Si0.5Ge0.5(100) with OH on each dimer's Si and H on its Ge, alternating sides along the row, recoil ejection of Si(OH) from the surface, kick along the outward normal to the group Si(OH) as a whole, which has 2 Si-Ge and 1 Si-Si bonds to the surface and whose Si lies 2.13 Å below the highest atom, 1.22 nm² cell at 0 K, one trajectory after a recoil of 8.098 eV / r2SCAN molecular dynamics / kinetic energy of the Si(OH) along the normal (at 103.3 fs) 1.04 eV / kinetic energy of the Si(OH) along the normal (at 128.52 fs) 0.83 eV